Computed values

[r2SCAN] Mg2PtPd [Cmmm]: formation energy from the elements = -0.8 eV per atom
[r2SCAN] monoclinic Ta6VMo5C2N6 [#8], far pair: mean density of states in a window of roughly ±0.4 eV centred on E_F = 0.419 states/eV per atom
[HSE06] scheelite-type BaMoO4 [#88], Li incorporated on the Mo sublattice, 1 in 8 (remark: doubtful): calculated maximum bandgap in the neighbourhood of the Fermi energy = 2.165 eV; vs expt.: undoped BaMoO4 (scheelite, I41/a): optical gap 4.5 eV (powder, ball-milled 5 h at 500 rpm, crystallite size 24 nm, UV-Vis absorption)
[rev-vdW-DF2] LiYI4 [P2/m]: formation energy from the elements = -1.7 eV per atom
[PBEsol] monoclinic YInSe3 [#11]: cell volume per atom = 29 A^3/atom
[LDA] rhombohedral Cd4ZnSe5 [#160] (remark: doubtful: it includes the strain energy of another functional's geometry): formation energy from the elements = -0.5 eV per atom
[PBEsol] monoclinic Sn7Si5 [#8]: aggregate compressional wave velocity V_P = 4.297 km s⁻¹, speed of sound (shear waves, polycrystal) = 2.369 km s⁻¹, Debye temperature from elastic wave velocities = 251.7 K
[LDA] cubic HfGa7 [#225], Sn incorporated on the Ga sublattice (next to 12 Ga), 1 in 28 (remark: doubtful: it includes the strain energy of another functional's geometry): energy of substitution = 0.5 eV
[vdW-DF3-opt1] hexagonal HfZrCGe [#187], neutral Zr on the Hf site, 32-atom cell, from the pure elements (remark: doubtful: it includes the strain energy of another functional's geometry): E_form = 0.0 eV
[optB88-vdW] monoclinic HfZrS2Se2 [#6], nanosheet, 1 layer: harmonic mean of the directional hole effective masses = 0.211 mₑ
[r2SCAN] triclinic Na4Li4HfSnO8 [#2]: average bond length from Sn to its 6 closest atoms = 2.113 Å
[AM05] tetragonal TaNbMnRu3 [#139]: mean density of states in a window of roughly ±0.4 eV centred on E_F = 0.716 states/eV per atom, spin polarization near the Fermi level = 14.11 %, maximum spin magnetic moment on a single atom = 3.525 μB
[N12] tetragonal WMo [#129], neutral W vacancy (site 1 of 2), 32-atom cell, W-rich (remark: doubtful: it includes the strain energy of another functional's geometry): E_form = 3.6 eV
[PBEsol] tetragonal RuPd2NiGe2 [#137] (remark: without LO-TO splitting): highest optical phonon frequency at Γ = 299 cm⁻¹
[HSE06] MgY2HfO6 [P21/c], (010) surface, 8.5 Å film: calculated electronic band gap = 4.5 eV
[r2SCAN] tetragonal Cr4NiGaS8 [#119], neutral S vacancy (next to 3 Cr and 1 Ga), 28-atom cell: mean outward displacement of first-shell atoms from the defect site = -0.105 Å, maximum displacement of a host atom from its unrelaxed position = 0.554 Å